rhombohedral LaScTe2 [R-3m, No. 166] was studied in r²SCAN, where its shear elastic modulus equals 25 GPa and its Young's modulus of elasticity equals 67 GPa.
Within r²SCAN, rhombohedral ScSe3Si [R-3, No. 148] is found to have a shear elastic modulus of 15 GPa and a Young's modulus of elasticity of 38 GPa.